Calculated properties

crystal & space group & system & functional & average volume per atom [A^3/atom] \\
\hline
NiCu$_3$Ru$_5$ & No. 44 & (001)-plane biaxial strain: -0.5% & DFT-r2SCAN & 12.6 \\
Sc$_4$P$_3$S & No. 65 & (100)-plane biaxial strain: -0.8% & DFT-r2SCAN & 18.3 \\